First-principles data

Within RPBE-D3//r2SCAN+rVV10, SiH2 adsorbed on fluorinated α-Al2O3(0001), with 15.3 bridging F per nm² (coverage 0.73 per nm², intact) (remark: not checked against measurements; at best metastable, as a reacted form is lower in r2SCAN+rVV10) is found to have an electronic adsorption energy ΔE_ads, exothermic negative of -0.26 eV.
Within HSE06-D3//r2SCAN+rVV10, SiMe3(OMe) adsorbed on β-Si3N4(0001) with 6.0 NH2 and 6.0 NH per nm² (coverage 0.67 per nm², intact) (remark: not checked against measurements) is found to have an electronic adsorption energy ΔE_ads, exothermic negative of -0.54 eV.
Si2Cl6 on an a-SiO2 surface with an OH density of 4.1 nm⁻² (coverage 0.69 per nm², intact) was studied in HSE06-D3//r2SCAN+rVV10 (remark: the same calculation in r2SCAN+rVV10 missed its lab check; one small patch, and a learned potential made the glass; the surface is metastable, as it has a lower form), where its electronic adsorption energy ΔE_ads, exothermic negative equals -0.97 eV.
Rh(211) with adsorbed N2H4 was studied in rev-vdW-DF2 (remark: this method missed its lab check), where its adsorbate binding energy (negative = attractive) equals -1.78 eV and its formation energy relative to NH3(g) and H2(g) equals 0.11 eV.
iPrOH adsorbed on bare Si(100), with buckled dimers (p(2×2)) (coverage 0.85 per nm², intact) was studied in HSE06-D3//r2SCAN+rVV10 (remark: the same calculation in r2SCAN+rVV10 missed its lab check), where its electronic adsorption energy ΔE_ads, exothermic negative equals -1.43 eV.
Within RPA@PBEsol//r2SCAN+rVV10, SiMe3(NMe2) adsorbed on Ru(0001), with a quarter layer of O in hcp hollows (2×2) (coverage 0.99 per nm², intact) (remark: not checked against measurements) is found to have an electronic adsorption energy ΔE_ads, exothermic negative of -0.75 eV.
HBr on an a-HfO2 surface with an OH density of 6.7 nm⁻² (coverage 0.84 per nm², intact) was studied in RPBE-D3//r2SCAN+rVV10 (remark: not checked against measurements; one small patch, and a learned potential made the glass; at best metastable, as a reacted form is lower in r2SCAN+rVV10), where its electronic adsorption energy ΔE_ads, exothermic negative equals -0.39 eV.
Within r2SCAN+rVV10, SiH3Cl adsorbate on a hydroxylated TiO2(001) anatase surface with a terminal OH coverage of 4.7 per nm² (coverage 0.78 per nm², intact) (remark: not checked against measurements; partly dissociated, with a bond stretched by over 18%; the real surface's reconstruction is left out) is found to have an electronic adsorption energy ΔE_ads, exothermic negative of -0.72 eV.
Si2H6 adsorbed on bare Si0.5Ge0.5(100), with buckled dimers (p(2×2)) (coverage 0.82 per nm², intact) was studied in ωB97M-V//r2SCAN+rVV10 (remark: the same calculation in r2SCAN+rVV10 missed its lab check; one random arrangement of the alloy; at best metastable, as a reacted form is lower in r2SCAN+rVV10), where its electronic adsorption energy ΔE_ads, exothermic negative equals -0.75 eV.
ClF3 on the AlN(0001) surface with 3/4 ML NH2 and 1/4 ML NH3 on the top Al atoms (coverage 1.00 per nm², intact) was studied in HSE06-D3//r2SCAN+rVV10 (remark: not checked against measurements; the slab has an unscreened polarization field; at best metastable, as a reacted form is lower in r2SCAN+rVV10), where its electronic adsorption energy ΔE_ads, exothermic negative equals -0.64 eV.
AlHMe2 adsorbed on bare W(110) (coverage 0.88 per nm², intact) was studied in vdW-DF2 (remark: the same calculation in r2SCAN+rVV10 missed its lab check; counts from the monomer, though the vapour can be largely dimers; at best metastable, as a reacted form is lower in r2SCAN+rVV10), where its electronic adsorption energy ΔE_ads, exothermic negative equals -1.73 eV.